DFT results

Within BLYP, the Cr2 Mo1 W3(101) surface in P4/mmm, No. 123 (film thickness 11.6 Å) (remark: doubtful: it includes the strain energy of another functional's geometry) is found to have an E_surf of 2.60 J/m^2. the Ag3 Al2 Cu1(110) surface in P4mm, No. 99 (film thickness 10.7 Å) was studied in DFT (PBEsol), where its E_surf equals 1.10 J/m^2. the Fe1 Mn4 Ni4 Pt1(110) surface in P4mm, No. 99 (film thickness 4.1 Å) was studied in DFT (PBEsol), where its E_surf equals 2.06 J/m^2. the Mo1 Ta1 W1(100) surface in Fmm2, No. 42 (film thickness 7.9 Å) was studied in DFT (PBEsol), where its E_surf equals 3.79 J/m^2. Within DFT (PBEsol), the (110) surface of TiNb2As in I-4 (14.4 Å film) is found to have an E_surf of 1.84 J/m^2. The (11-20) surface of TiCuAl2 in R-3m (4.2 Å film) was studied in DFT (r2SCAN), where its E_surf equals 1.40 J/m^2. the C1 Hf6 N2(11-20) surface in P-31m, No. 162 (film thickness 11.1 Å) was studied in r2SCAN+SOC, where its E_surf equals 2.68 J/m^2. Within rev-vdW-DF2, the Se5 Te1(100) surface in C2, No. 5 (film thickness 15.8 Å) (remark: doubtful: it includes the strain energy of another functional's geometry) is found to have an E_surf of 0.48 J/m^2. The (11-20) surface of BaInGe in P3m1 (11.4 Å film) was studied in hybrid DFT (HSE06) (remark: doubtful: it includes the strain energy of another functional's geometry), where its E_surf equals 0.59 J/m^2. Within DFT (PBEsol), the In5 Ir1(100) surface in I4/mcm, No. 140 (film thickness 7.1 Å) is found to have an E_surf of 0.72 J/m^2. the Mg1 S1 Se1 Zn1(10-10) surface in P6_3mc, No. 186 (film thickness 3.5 Å) was studied in DFT (r2SCAN), where its E_surf equals 0.41 J/m^2. Within DFT (LDA), the (11-20) surface of LiLuTe2 in R-3m (18.9 Å film) (remark: doubtful: it includes the strain energy of another functional's geometry) is found to have an E_surf of 0.73 J/m^2. Within SevenNet-0+D3(BJ) (machine-learned potential), the Ag1 Se2 Y1(001) surface in P-42_1m, No. 113 (film thickness 12.8 Å) is found to have an E_surf of 0.66 J/m^2. the Cs2 H2 Pd1(001) surface in Pnnm, No. 58 (film thickness 8.1 Å) was studied in DFT (r2SCAN), where its E_surf equals 0.20 J/m^2. Within PET-OMat-S (machine-learned potential), the Mo8 Ta1 W2(100) surface in C2/m, No. 12 (film thickness 11.2 Å) is found to have an E_surf of 3.41 J/m^2. Within DFT (r2SCAN), the F1 La2 N1 Se1(010) surface in C2/m, No. 12 (film thickness 8.1 Å) is found to have an E_surf of 0.84 J/m^2. the Au8 V1(110) surface in I4/mmm, No. 139 (film thickness 12.3 Å) was studied in DFT (r2SCAN) (remark: not the ground state), where its E_surf equals 0.92 J/m^2. the Ba5 Sr2(11-20) surface in R-3m, No. 166 (film thickness 3.4 Å) was studied in DFT (r2SCAN), where its E_surf equals 0.38 J/m^2. the Cr1 Mo1 V2(110) surface in Fm-3m, No. 225 (film thickness 8.4 Å) was studied in DFT (r2SCAN), where its E_surf equals 2.94 J/m^2. Within optB88-vdW, the Nb1 Rb1 S3(010) surface in Cmc2_1, No. 36 (film thickness 18.2 Å) (remark: doubtful: it includes the strain energy of another functional's geometry) is found to have an E_surf of 0.31 J/m^2. Within MEAM (force field), the Co1 Fe4(10-10) surface in P-3m1, No. 164 (film thickness 6.3 Å) is found to have an E_surf of 2.15 J/m^2. Within PBEsol+D3(BJ), the Ag1 Ga1 O2(010) surface in Pna2_1, No. 33 (film thickness 14.2 Å) (remark: doubtful: it includes the strain energy of another functional's geometry) is found to have an E_surf of 1.36 J/m^2. Within MACE-MPA-0 (machine-learned potential), the Ga4 In1 Sb5(100) surface in I-4, No. 82 (film thickness 4.9 Å) is found to have an E_surf of 0.57 J/m^2. The (101) surface of Cr3B2 in P4/mbm (7.6 Å film) was studied in SevenNet-l3i5 (machine-learned potential), where its E_surf equals 4.37 J/m^2.